## CdZnTe2 (P3m1), (11-20) surface, 4.4 Å film
r2SCAN results
surface energy γ: 0.21 J/m²

## YNbSi4 (Amm2), (010) surface, 3.7 Å film
PBE results
surface energy γ: 1.56 J/m²

## monoclinic CoFe (0 1 0) (P2$_1$/m), 9.9-Å-thick slab
MEAM (force field) results
surface energy γ: 2.21 J/m²

## rhombohedral MgPbSSe (11$\bar{2}$0) (R3m), 8.1-Å-thick slab
LDA results
remark: doubtful: it includes the strain energy of another functional's geometry
surface energy γ: 0.63 J/m²